Simulation summary

Within r²SCAN+rVV10 on rescaled r²SCAN geometries, I trapped at a vacancy in Al in Fm-3m (vacancies in equilibrium, under 1 bar each of HI and H2, if no compound forms) (remark: not checked against measurements) is found to have a log10 of the solubility in I atoms per host atom (100 °C) of -47.2, a log10 of the solubility in I atoms per host atom (400 °C) of -28.3 and a log10 of the solubility in I atoms per host atom (800 °C) of -19.5.